Computed values

Calculations on an In atom (neighbours O at 2.05, 2.07, 2.14, 2.15 and 2.27 Å; nearest metal Ga at 3.04 Å; 5.32 Å from the defect) at an O vacancy (charge +1; the missing O was bonded to 2 In and 1 Ga; nearest metals In at 1.9 Å, In at 2.0 Å, Ga at 2.6 Å, Ga at 2.7 Å and In at 3.5 Å) in InGaZnO4 in the amorphous state with LAK on r2SCAN geometries (remark: a learned potential made the glass) yield a net s spin on the atom (in its PAW sphere) of 0.004 electrons, a net p spin on the atom (in its PAW sphere) of 0.004 electrons and a net d spin on the atom (in its PAW sphere) of 0.001 electrons.